Simulation summary

At the MS2 level, cubic HfAuGa (F-43m) shows a formation energy of -0.54 eV atom⁻¹. According to PBEsol, Mg3Pd2AuGa3 (P-62m) has a formation energy of -0.53 eV atom⁻¹.